DFT results

[transition-state theory on optB88-vdW//r²SCAN+rVV10] amorphous SiO2 with 4.1 OH per 100 Å² of surface, reaction [C2H3O2]* + MoOCl4 → Cl* + [C2H3O2]MoOCl3 at a full inhibitor layer of acetic acid (bound by AcOH + OH* → C2H3O2* + H2O; 3.4 per nm²), 1.45 nm² cell, gas at 10 Pa (remark: not checked against measurements; one patch of a glass that a learned potential made; the slab has a lower form; with estimated vibrations): log10[k_des(product) (s⁻¹)] at 400 °C = 13.1